{"compound": "-3%-strained Re(1 ML)/W(110) surface with adsorbed oxygen", "method": "HSE06 (VASP, free layers: 2, layers: 4)", "O adsorption energy at 1/4 ML [eV]": -3.27, "O adsorption energy from 1/4 to 1/2 ML [eV]": -3.06, "change in work function at 1/4 ML [eV]": 0.23}
{"compound": "O/Tc/Cu/Tc(0001)", "method": "the mean of r2SCAN and BEEF-vdW", "O adsorption energy at 1/4 ML [eV]": -3.81, "O adsorption energy from 1/4 to 1/2 ML [eV]": -3.73, "O adsorption energy from 1/2 to 1 ML [eV]": -3.12, "change in work function at 1/4 ML [eV]": -0.01, "upright O vibration at 1/4 ML [cm⁻¹]": 474, "energy of swapping the top two layers under oxygen [eV/atom]": 0.17}